First-principles data

1. an As vacancy with added 2 F near the interface of Al2O3 on cation-terminated In0.5Ga0.5As(001), 2.0 Å into the In0.5Ga0.5As from interface 1, the upper cation-terminated (001) face of In0.5Ga0.5As against Al2O3: HSE06 hybrid DFT (remark: one site in one model; this method missed its lab check) isotropic In-115 hyperfine coupling of the atom with the most spin (charge state 0) 4070.7 MHz